Simulation summary

| Formula | Symmetry | System | Functional | Remark | Result |
|---|---|---|---|---|---|
| Cs2Se(010) surface | #43 | t_film = 19.2 Å | HSE | - | calculated band gap 2.3 eV |
| ZnRh3La2Si4 | #115 | substitutional cobalt impurity at the rhodium site (5-fold site), substituted fraction x = 1/12 | r²SCAN | - | lattice constant a 4.216 Å; lattice constant c 9.948 Å; mean distance from the doped site to its 5 nearest neighbours 2.284 Å; change in volume per atom -0.851 % |
| V3Mn | Pm-3n | neutral Mn vacancy, 32-atom cell, V-rich | vdW-DF3-opt2 | - | defect formation energy 2.7 eV |
| RuMgO4(001) surface | #13 | t_film = 12.6 Å | AM05 | - | work function 5.5 eV |
| Sn3MgO4 | - | neutral magnesium monovacancy in a sheet, 32-atom host supercell, chemical potentials taken from the elemental phases | LAK | doubtful: it includes the strain energy of another functional's geometry | defect formation energy 4.9 eV |
| Cu3SbSe4 | #121 | substitutional zirconium impurity at the antimony site, substituted fraction x = 1/4 | r²SCAN | - | lattice constant a 5.653 Å; lattice constant c 11.29 Å; mean distance from the doped site to its 4 nearest neighbours 2.561 Å; change in volume per atom -0.355 % |
| Ga3Sr2 | #63 | neutral strontium monovacancy (7-fold site), 50-atom host supercell, Sr-rich regime | SevenNet-0 (machine-learned potential) | - | defect formation energy 1.7 eV |
| In2FeS4 | #121 | - | optB88-vdW | - | largest spin moment on one atom 3.271 μB |
| HfGeO4 | #141 | substitutional gallium impurity at the germanium site, substituted fraction x = 1/8 | LDA | - | net spin moment of the cell 0.969 μB; largest spin moment on one atom 0.098 μB |
| CoY3(001) surface | #62 | t_film = 6.2 Å | GGA-PBEsol | - | density of states within about 0.2 eV of the Fermi level 1.303 states/eV per atom |
| AlAu5(10-10) surface | #189 | t_film = 17.2 Å | HSE12s | - | density of states within about 0.2 eV of the Fermi level 0.283 states/eV per atom |
| Rb2HfF6 | P-3m1 | (11-20) surface, 12.2 Å film | r²SCAN | - | electron affinity 1.3 eV |
| IrBaGe(001) surface | #198 | t_film = 10.1 Å | r²SCAN+D3(BJ)-ATM | - | work function 2.7 eV |
| YGa3 | C2/m | neutral He interstitial, 36-atom cell, Y-rich | GGA-PBEsol | - | defect formation energy 2.7 eV |
| ZrScF6 | #225 | substitutional niobium impurity at the zirconium site, substituted fraction x = 1/4 | WC | - | density of states within about 0.4 eV of the Fermi level 0.600 states/eV per atom |
| Mg5In | R32 | - | r²SCAN-L | - | density of states within about 0.2 eV of the Fermi level 0.435 states/eV per atom |
| monazite EuPO4 | - | neutral oxygen monovacancy (site 2 of 4), 24-atom host supercell, chemical potentials taken from the elemental phases | HSE | doubtful: it includes the strain energy of another functional's geometry | defect formation energy 5.4 eV |
| Ca5AuZn4 | P4/mmm | - | SG4 | - | density of states within about 0.2 eV of the Fermi level 0.687 states/eV per atom |
| SnPb4Se2Te3 | #44 | - | GGA-PBEsol | - | volume 31 Å³/atom |
| Zn6Ca2Si3 | #157 | neutral zinc antisite on the calcium site, 33-atom host supercell, chemical potentials taken from the elemental phases | HSE | doubtful: it includes the strain energy of another functional's geometry | defect formation energy 3.1 eV |
| FeSi2 | P4/mmm | Cr substituting for Fe, 1 in 8 | GGA-PBEsol | - | density of states within about 0.4 eV of the Fermi level 0.359 states/eV per atom |
| Al7GaN8 | #38 | neutral aluminum monovacancy (site 1 of 5), 48-atom host supercell, chemical potentials taken from the elemental phases | GGA-PBEsol | - | defect formation energy 8.1 eV |
| BeH2 | #122 | neutral fluorine interstitial defect, 48-atom host supercell, chemical potentials taken from the elemental phases | SevenNet-l3i5+D3(BJ) (machine-learned potential) | - | defect formation energy -3.9 eV |
| AlCuPt4Co2 | #8 | - | EAM (force field) | without LO-TO splitting | top optical phonon 311 cm-1 |
| Ga4Ir4Sr3 | #121 | substitutional tin impurity at the gallium site, substituted fraction x = 1/12 | HSE | - | density of states within about 0.4 eV of the Fermi level 0.448 states/eV per atom |
| CaIr2B2 | Fddd | - | rMS-RPBEl | doubtful: it includes the strain energy of another functional's geometry | energy of formation -0.6 eV/atom |
| MnKO4(001) surface | #62 | t_film = 3.7 Å | HSE | - | mean distance to the nearest neighbour 1.785 Å; distance between the film's outermost nuclei 3.070 Å; shortest distance between two atoms 1.569 Å |
| TaY4N5(110) surface | #79 | t_film = 5.3 Å | GGA-PBEsol | - | density of states within about 0.2 eV of the Fermi level 0.570 states/eV per atom |
| Ir3RuSi2 | #26 | - | HSE | - | energy of formation -0.6 eV/atom |
| Nb5Si3 | Fmmm | W substituting for Nb (4-fold site), 1 in 20 | vdW-DF-cx | - | density of states within about 0.4 eV of the Fermi level 0.462 states/eV per atom |
| CuYO3 | #62 | substitutional hafnium impurity at the yttrium site, substituted fraction x = 1/8 | GGA-PBEsol | doubtful: the moment doesn't fit the electron count, so bands are partly filled on this k-mesh | net spin moment of the cell 0.625 μB; largest spin moment on one atom 0.048 μB |
| Co8NbTa2Ti | #25 | neutral cobalt monovacancy (site 1 of 4), 24-atom host supercell, chemical potentials taken from the elemental phases | r²SCAN | doubtful | defect formation energy 2.2 eV |